Calculated properties

titanium monoxide (TiO) (No. 187), (11-20) slab, 5.6 Å thick film by DFT (LDA) → calculated bandgap 0.00 eV
Hf2Ta2NbC5 (Cm), neutral Hf-on-Ta antisite (site 1 of 2), 30-atom cell by DFT-r2SCAN → electronic DOS in a window of about ±0.4 eV centered on the Fermi energy 0.251 states/eV per atom
ordered Mg0.5Zn0.5Se (No. 156), Cl_Se center (next to 1 Mg and 3 Zn), substituted fraction x = 1/18 by DFT-r2SCAN → lattice constant a 4.144 Å, c-axis lattice parameter 6.697 Å, ⟨d_NN⟩ (dopant site, 4-fold coordination) 2.697 Å, relative change in volume per atom 1.549 %
MnBi2Se2Te2 (No. 1) by DFT (LDA) → largest single-site spin moment (m_max) 4.411 Bohr magnetons